Simulation summary

AlZr₃O (Cmcm), +0.5% equibiaxial strain in (001) | SevenNet-l3i5 (machine-learned potential) | volume per atom 18.0 Å3/atom
IrSiP (Pmn2₁), +0.75% equibiaxial strain in (010) | r2SCAN meta-GGA | maximum first-shell Si–neighbour separation r_max 2.465 Å | relative change in the (010) interplanar spacing -0.480 %
In3AsSb2 (P-3m1), +0.8% uniaxial strain along [0001] | r2SCAN meta-GGA | calculated bandgap energy 0.00 eV
Tl2GaAl2N5 (I-4m2) | HSE06 hybrid DFT | calculated smallest direct gap 0.700 eV